RPBE//r2SCAN+rVV10 run on bare GaAs(110), reaction H2S(g) → SH* + H* (dissociative adsorption; SH goes to the Ga atom and H to the As atom) at two bonded surface atoms (bare Ga and bare As), 1.35 nm² simulation cell (remark: not checked against measurements) finished: E_ads before reaction (negative = bound) = -0.24 eV, energy of reaction, from isolated reactants to product = -0.32 eV
RPBE//r2SCAN+rVV10 run on 2×1-reconstructed clean Si(001), reaction GeH3C4H9(g) → GeH2C4H9* + H* (dissociative adsorption) at facing atoms of two dimer rows (bare Si and bare Si), 2.36 nm² simulation cell (remark: not checked against measurements) finished: E_ads before reaction (negative = bound) = 0.04 eV, energy of reaction, from isolated reactants to product = -1.21 eV
rev-vdW-DF2//r2SCAN+rVV10 run on Ge(111), with one H on each top Ge atom, etch step (*Ge)GeH2F + H2O(g) → *GeH + GeH2F(OH)(g) (H2O breaking the last Ge-Ge back bond), 1.25 nm² cell (remark: not checked against measurements) finished: adsorption energy E_ads before reaction (negative = exothermic) = -0.32 eV, energy of the separated products relative to the separated reactants = 0.31 eV, reaction energy ΔEr (free reactants to adsorbed products, desorption excluded) = 0.14 eV, desorption energy E_des of the volatile product = 0.16 eV
rev-vdW-DF2//r2SCAN+rVV10 run on Si0.5Ge0.5(100), each dimer Si-OH/Ge-H, with the orientation alternating between the two sides of the row, reaction O-H* + ZnEt2 → O-ZnEt* + C2H6 (first ligand exchange), 1.22 nm² simulation cell (remark: not checked against measurements; one random arrangement of the alloy) finished: E_ads before reaction (negative = bound) = -0.65 eV, overall reaction energy, from separated reactants to separated products = -1.36 eV, E(adsorbed products) − E(separated reactants), before desorption = -1.56 eV, desorption energy of the gas-phase product = 0.20 eV
r2SCAN+rVV10 run on hydroxylated (0001) surface of α-Al2O3 with a bridging OH density of 15.3 nm⁻², reaction O-H* + Fe(iPr-amd)2 → O-Fe(iPr-amd)* + HiPr-amd (first ligand exchange; iPr-amd = N,N'-diisopropylacetamidinato), 1.37 nm² simulation cell (remark: not checked against measurements) finished: E_ads before reaction (negative = bound) = -1.29 eV, overall reaction energy, from separated reactants to separated products = -0.43 eV, reaction energy from separated reactants to separated products, best site found = -0.70 eV, E(adsorbed products) − E(separated reactants), before desorption = -1.37 eV, desorption energy of the gas-phase product = 0.95 eV
HSE06-D3(BJ)//r2SCAN+rVV10 run on (101) face of α-cristobalite (SiO2) bearing 4.9 single silanols (≡Si–OH) per square nanometre, reaction O-H* + W(NtBu)2(NMe2)2 → O-W(NtBu)(NHtBu)(NMe2)2* (addition across a double bond), computational cell spanning 1.63 nm^2 (remark: not checked against measurements) finished: adsorption energy E_ads of the reactant (negative = exothermic) = -1.20 eV, reaction energy ΔEr with respect to the isolated reactants = -1.49 eV, reaction energy from the separated reactants to the product, at the best site found = -1.66 eV
r2SCAN+rVV10 run on NH-terminated TiN(111) with NH at every N site of the next layer, reaction N-H* + Si2Cl6 → N-Si(SiCl3)Cl2* + HCl (first ligand exchange; SiCl3 = trichlorosilyl), 0.93 nm² simulation cell (remark: not checked against measurements) finished: E_ads before reaction (negative = bound) = -0.53 eV, overall reaction energy, from separated reactants to separated products = 0.58 eV, reaction energy from separated reactants to separated products, best site found = -0.69 eV, E(adsorbed products) − E(separated reactants), before desorption = 0.30 eV, desorption energy of the gas-phase product = 0.28 eV
ωB97M-V//r2SCAN+rVV10 with a CCSD(T) cluster correction run on β-Si3N4(0001) with 6.0 NH2 and 6.0 NH per nm², etch step (*N)2(*NH)SiF + HBr(g) → (*N)2SiBrF···*NH2 (HBr adding across the Si-N back bond (to *NH)), 1.50 nm² cell (remark: not checked against measurements; a proton is already shared or passed in the adsorbed state) finished: E_ads before reaction (negative = bound) = -1.09 eV